Computed values

K2PbCd2Te4 in C2/m | MACE-MPA-0+D3(BJ) (machine-learned potential) | arithmetic mean of the Voigt and Reuss shear moduli: 10.71 GPa | E<sub>VRH</sub>: 27.34 GPa | Poisson's ratio ν<sub>H</sub> in the Hill approximation: 0.276 | v<sub>L</sub> (polycrystal): 2.516 km/s | polycrystalline transverse sound velocity: 1.399 km/s | θ<sub>D</sub> from the mean sound velocity: 142.6 K
intermetallic TiPd<sub>2</sub>Ag<sub>4</sub> in #12, at 20 GPa | WC | average DOS within approximately ±0.2 eV of the Fermi level: 0.447 states/eV per atom
ordered Rb<sub>0.5</sub>NaLi<sub>1.5</sub>P in #166 | PET-OMAD-S (machine-learned potential) (remark: without LO-TO splitting) | maximum zone-center phonon frequency (no LO-TO splitting): 594 cm-1
yttrium scandium gallium nitride (Y<sub>2</sub>Sc<sub>3</sub>Ga<sub>2</sub>N<sub>7</sub>) in #107 | MACE-MPA-0 (machine-learned potential) | formation energy per atom: -1.23 eV/atom
ordered HfS<sub>1.5</sub>Se<sub>0.25</sub>Te<sub>0.25</sub> in #156 | rev-vdW-DF2 | theoretical electronic band gap: 0.00 eV
Cs2RbHg12As9 in Cmmm | PBEsol | ρ: 9.093 g cm⁻³ | nearest-neighbor distance averaged over all atoms: 2.902 Å | unit-cell parameter a: 6.749 Å | lattice parameter b: 20.39 Å | c-axis lattice parameter: 9.112 Å | average of the 9 shortest interatomic distances from the Hg site: 3.113 Å
tungsten aluminum oxide (WAlO<sub>4</sub>) in #12, +2.4% biaxial strain in (001), no Poisson relaxation | r²SCAN0 | theoretical min. direct gap: 3.302 eV
MnZn3Te2Se2 in Cmm2 | PBEsol (remark: not the ground state; without LO-TO splitting) | maximum zone-center phonon frequency (no LO-TO splitting): 233 cm-1
intermetallic Zr<sub>2</sub>Co<sub>2</sub>Li in #71 | PET-OMat-S (machine-learned potential) (remark: without LO-TO splitting) | maximum zone-center phonon frequency (no LO-TO splitting): 500 cm-1
Cr2Ru in P-3m1 | r²SCAN+SOC (remark: doubtful) | total magnetic moment per atom: 0.70 μ_B/atom
intermetallic Cu<sub>2</sub>NiSn in #123, -4.5% uniaxial strain parallel to [110] | r²SCAN+rVV10 | theoretical electronic band gap: 0.00 eV
RbNCO in R3m, on the lattice of KNCO | HSE06 | theoretical min. direct gap: 6.160 eV
Tl4SnSe8 in R3m, -2.25% uniaxial strain along [0001] | PBEsol | E<sub>strained</sub> − E<sub>unstrained</sub>: 1.948 meV atom⁻¹ | uniaxial stress (+ tensile, − compressive): -0.933 GPa
Y8AsP3Sb4 in I4/mmm | HSE06 | theoretical electronic band gap: 0.00 eV
cadmium gallium selenide (CdGa<sub>4</sub>Se<sub>7</sub>) in #15 | MACE-MPA-0 (machine-learned potential) | volume per atom: 27.6 Å3/atom
niobium tungsten vanadium selenide (Nb<sub>2</sub>WVSe<sub>8</sub>) in #65 | HSE06 | average DOS within approximately ±0.4 eV of the Fermi level: 0.399 states/eV per atom | spin polarisation near the Fermi level: -11.42 % | largest local spin magnetic moment μ<sub>spin</sub>: 2.243 Bohr magnetons
ordered Cs<sub>0.25</sub>Rb<sub>0.75</sub>Na<sub>0.5</sub>Li<sub>0.5</sub>Te in #42 | r2SCAN | formation energy per atom: -1.23 eV/atom
TiCu2Ga5 in I4/mmm, +0.5% biaxial strain in the (001) plane | PET-OMAD-S (machine-learned potential) | volume per atom: 14.2 Å3/atom
ordered Hg<sub>0.5</sub>Cd<sub>0.5</sub>S<sub>0.5</sub>Te<sub>0.5</sub> in #160, -2% equibiaxial strain in (0001) | PBEsol (remark: without LO-TO splitting) | maximum zone-center phonon frequency (no LO-TO splitting): 261 cm-1
CNAS (Ca<sub>3</sub>Al<sub>3</sub>Si<sub>2</sub>NbO<sub>14</sub>) | revTPSS | volume per atom: 12.0 Å3/atom
lanthanum ruthenium aluminum oxide (La<sub>2</sub>RuAlO<sub>6</sub>) in #148 | PBEsol | volume per atom: 11.5 Å3/atom
ordered Sr<sub>0.25</sub>Ca<sub>0.75</sub>Cu in #156, -2% uniaxial strain parallel to [1-100] | PET-OMAD-S (machine-learned potential) | E<sub>strained</sub> − E<sub>unstrained</sub>: 1.697 meV atom⁻¹ | uniaxial stress (+ tensile, − compressive): -1.001 GPa
intermetallic MnCo<sub>2</sub>PtNi<sub>4</sub> in #123 | vdW-DF-cx | total magnetic moment per atom: 1.07 μ_B/atom
intermetallic NiCu<sub>6</sub> in #12, -1.5% uniaxial strain parallel to [010] | PBEsol | average DOS within approximately ±0.2 eV of the Fermi level: 0.429 states/eV per atom | E<sub>strained</sub> − E<sub>unstrained</sub>: 1.359 meV atom⁻¹ | uniaxial stress (+ tensile, − compressive): -2.858 GPa
Nb3Ru in Cmcm, +2% biaxial strain in the (001) plane | PBEsol | average DOS within approximately ±0.2 eV of the Fermi level: 0.604 states/eV per atom | E<sub>strained</sub> − E<sub>unstrained</sub>: 11.71 meV atom⁻¹ | avg. in-plane stress (+ = tension): 5.928 GPa
intermetallic FeCu<sub>2</sub>Co<sub>2</sub>Pt<sub>4</sub> in #8 | PBEsol | volume per atom: 12.9 Å3/atom
ordered Hf<sub>1.5</sub>Zr<sub>3</sub>Ti<sub>1.5</sub>FeSe<sub>2</sub> in #157, at 6 GPa | HSE12+SOC | average DOS within approximately ±0.4 eV of the Fermi level: 0.407 states/eV per atom
intermetallic Ag<sub>4</sub>Ni<sub>4</sub>Bi in #139 | HSE12s | average DOS within approximately ±0.2 eV of the Fermi level: 0.254 states/eV per atom | spin polarisation near the Fermi level: -8.00 % | largest local spin magnetic moment μ<sub>spin</sub>: 1.030 Bohr magnetons
hafnium silicide (HfSi) in #216 | rSCAN | theoretical electronic band gap: 0.31 eV
Ga3BP4 in I-42m | r2SCAN | CBM effective mass: 0.32 m₀
ordered Sc<sub>0.6</sub>Al<sub>0.2</sub>Ga<sub>0.2</sub>N in #44 | rSCAN | CBM effective mass: 0.37 m₀
intermetallic Mn<sub>4</sub>CuAgGa<sub>2</sub> in #6 | PET-OMat-S (machine-learned potential) | arithmetic mean of the Voigt and Reuss shear moduli: 61.14 GPa | E<sub>VRH</sub>: 160.0 GPa | Poisson's ratio ν<sub>H</sub> in the Hill approximation: 0.308 | v<sub>L</sub> (polycrystal): 5.102 km/s | polycrystalline transverse sound velocity: 2.686 km/s | θ<sub>D</sub> from the mean sound velocity: 380.3 K